tetragonal copper aluminum sulfide (CuAl2S4) (space group #121) | DFT-r2SCAN | reflectance (450 nm): 13 % | reflectance (550 nm): 10 % | reflectance (633 nm): 8 % | reflectance (650 nm): 9 %